DFT results

At the r²SCAN level, Zn3BeSe4 [P-43m, cubic] ([001] axis strained uniaxially by +1.5%) shows a cell volume per atom of 21.4 Å³/atom.